Calculated properties

Task: estimate the DFT (r2SCAN) result for GaAlZnSe₄ (space group I-4, tetragonal).
Answer: hole mass (harmonic mean over directions) 0.404 m_e, shear modulus (Hill average) 27.33 GPa, Young's modulus (Hill average) 68.03 GPa, elastic constant C11 65.12 GPa, elastic constant C12 30.38 GPa and elastic constant C13 34.74 GPa